Within HSE06 on r2SCAN geometries, an H atom (neighbours Ga at 1.53 Å (which has 3 O); nearest O at 2.36 and 2.53 Å) at an O vacancy holding one H (charge -1; as H on metal; the missing O was bonded to 2 In and 1 Ga; nearest metals In at 1.6 Å, In at 2.0 Å, In at 2.9 Å, In at 3.5 Å and Ga at 3.5 Å) in amorphous InGaZnO4 of low density (5.24 g/cm³) (remark: such values missed their lab check, which had only other elements; a learned potential made the glass; metals trap two of the electrons, and in HSE06 such forms are almost never as stable as charge +1) is found to have a quadrupole coupling C_Q of ²H of 0.087 MHz and a field-gradient asymmetry η of 0.09.